At the PBEsol level, Li$_{2}$SiWO$_{6}$ (R3, No. 146) shows a computed VBM–CBM gap of 3.05 eV. At the PET-MAD-S 1.6 (machine-learned potential) level, Ba$_{2}$ScBiO$_{6}$ (P4/mmm, No. 123) (P4/mmm ordering, 67% unlike pairs) shows a V/N of 14.8 Å3/atom.